First-principles data

When Ni5 O15 Ta4 in P-3 is calculated with hybrid DFT (HSE06), the computed VBM–CBM gap is 4.4 eV. We ran DFT (r2SCAN) on the (001) surface of O9 Sb1 Ta3 in P2$_{1}$/m and found that its IE (semilocal DFT) is 6.37 eV and its semilocal EA is 3.52 eV.